Computed values

Bi$_2$ORa$_4$ in I4mm; HSE06; calculated smallest direct band-gap energy E$_g$,dir: 1.05 eV
melilite-type MnO$_7$Si$_2$Sr$_2$; r2SCAN+U; compression modulus: 91 GPa